First-principles data

At the HSE06 level, Pb4OSe3 in #59 shows a calculated E_gap of 1.23 eV.
According to r2SCAN+rVV10, Li3AlF6 in R-3c has a calculated E_gap of 7.99 eV.